DFT results

DFT-r2SCAN gives Ge2 La2 N5 V1 (space group Cmc2$_1$, orthorhombic) (ISPIN = 1) an enthalpy of formation of -0.93 eV atom⁻¹. r2SCAN+rVV10 predicts that BiSc2AlTe5 (space group P3m1) has an enthalpy of formation of -0.85 eV atom⁻¹. r2SCAN+rVV10 predicts that Co1 Sb2 Te5 (space group R$\bar{3}$m, rhombohedral) has an enthalpy of formation of -0.08 eV atom⁻¹. DFT-r2SCAN predicts that Ga1 Ti2 V1 (space group F$\bar{4}$3m, cubic) has an enthalpy of formation of -0.22 eV atom⁻¹. r2SCAN+rVV10 predicts that B8O3S6 (space group P321) has an enthalpy of formation of -1.08 eV atom⁻¹. DFT-r2SCAN predicts that Co3 Si1 (space group I4/mcm, tetragonal) has an enthalpy of formation of -0.13 eV atom⁻¹. DFT-r2SCAN predicts that F6 Nb1 Zr1 (space group Fm$\bar{3}$m, cubic) has an enthalpy of formation of -3.38 eV atom⁻¹. DFT-r2SCAN predicts that CuGa3O5 (space group P21/m) has an enthalpy of formation of -1.81 eV atom⁻¹. r2SCAN+rVV10 predicts that IrPtSnSiSb (space group P4/nmm) has an enthalpy of formation of -0.39 eV atom⁻¹. r2SCAN+rVV10 predicts that CoGeMo2Se6 (space group P-3m1) has an enthalpy of formation of -0.41 eV atom⁻¹. r2SCAN+rVV10 predicts that GeB2Se5 (space group I41/a) has an enthalpy of formation of -0.18 eV atom⁻¹. DFT-r2SCAN predicts that Ir5 Sc2 Ta3 (space group P2$_1$/m, monoclinic) has an enthalpy of formation of -0.82 eV atom⁻¹. DFT-r2SCAN predicts that Al8 Mn1 Sc1 (space group Amm2, orthorhombic) has an enthalpy of formation of -0.22 eV atom⁻¹. DFT-r2SCAN gives CuSi2N3 (space group Cmc21) an enthalpy of formation of -0.87 eV atom⁻¹. DFT-r2SCAN predicts that Al1 Ga1 La1 (space group P6/mmm, hexagonal) has an enthalpy of formation of -0.66 eV atom⁻¹. DFT-r2SCAN gives Mg2 Mo1 O5 (space group Cc, monoclinic) an enthalpy of formation of -2.54 eV atom⁻¹. DFT-HSE06 predicts that Li1 N3 Si2 (space group Cmc2$_1$, orthorhombic) has an enthalpy of formation of -1.23 eV atom⁻¹. DFT-r2SCAN gives ordered Sr$_{0.4}$Ca$_{0.6}$O (space group R$\bar{3}$m, rhombohedral) an enthalpy of formation of -3.10 eV atom⁻¹. r2SCAN+rVV10 predicts that C1 N3 Ta1 (space group Pmn2$_1$, orthorhombic) has an enthalpy of formation of -0.57 eV atom⁻¹. r2SCAN+rVV10 predicts that Al1 Ga1 Ni2 S5 (space group P3m1, trigonal) has an enthalpy of formation of -0.80 eV atom⁻¹. DFT-r2SCAN gives Ga1 O4 Y1 Zn1 (space group C2/m, monoclinic) an enthalpy of formation of -2.59 eV atom⁻¹. r2SCAN+rVV10 predicts that Ir1 Sb1 Te4 (space group P2$_1$, monoclinic) has an enthalpy of formation of -0.17 eV atom⁻¹. r2SCAN+U predicts that Ag1 F6 Fe1 Rb1 (space group Imma, orthorhombic) has an enthalpy of formation of -2.31 eV atom⁻¹. r2SCAN+D4 gives Bi4As2Te3 (space group P-3m1) an enthalpy of formation of -0.12 eV atom⁻¹. r2SCAN+rVV10 predicts that Au3 F1 Se1 (space group P6$_3$/mmc, hexagonal) has an enthalpy of formation of -0.20 eV atom⁻¹. DFT-r2SCAN gives Mg3 Mo1 N4 (space group P$\bar{1}$, triclinic) an enthalpy of formation of -0.90 eV atom⁻¹. r2SCAN+rVV10 predicts that B1 O6 Sn2 V1 (space group P$\bar{1}$, triclinic) has an enthalpy of formation of -2.19 eV atom⁻¹. DFT-r2SCAN gives B1 Ru2 V1 (space group I$\bar{4}$, tetragonal) an enthalpy of formation of -0.32 eV atom⁻¹. r2SCAN+U gives Co1 Ni1 O4 Ru1 (space group Imma, orthorhombic) an enthalpy of formation of -1.25 eV atom⁻¹. r2SCAN+U predicts that Ni2 O6 Si1 Ti1 (space group C2/c, monoclinic) has an enthalpy of formation of -2.37 eV atom⁻¹. r2SCAN+rVV10 gives S1 Sc3 Se3 (space group Cm, monoclinic) an enthalpy of formation of -2.01 eV atom⁻¹. DFT-r2SCAN gives double perovskite LiLa$_2$TaO$_6$ an enthalpy of formation of -3.39 eV atom⁻¹.